Formula, Symmetry, Case, Theory, Largest on-site spin moment [Bohr magnetons]
MnCdSeTe, "Cm, No. 8", +0.75% uniaxial strain along [100], LDA, 4.178